As measured, MgLa (Pm-3m) has a = 3.97 Å (CsCl type).
Task: estimate the vdW-DF3-opt2 result for B2 MgLa.
Answer: lattice constant a 3.928 Å

Experimentally, Pt3Y (Pm-3m) has a = 4.075 Å (ordered Cu3Au type).
Task: estimate the PBE0 result for AuCu3-type Pt₃Y.
Answer: lattice constant a 4.088 Å

Experimentally, Rh3Th (Pm-3m) has a = 4.11 Å (AuCu3 type, polycrystal, 298 K, about 2% off stoichiometry, Rh-poor, X-ray powder diffraction).
Q: What does r2SCAN+D4 give for L12 Rh₃Th?
A: The lattice constant a is 4.088 Å.

As measured, Ni2B (I4/mcm) has a = 4.989, c = 4.246 Å (CuAl2 type, X-ray powder diffraction).
Q: What does BLYP give for Ni2B (space group I4/mcm)?
A: The lattice constant a is 5.021 Å and the lattice constant c is 4.382 Å.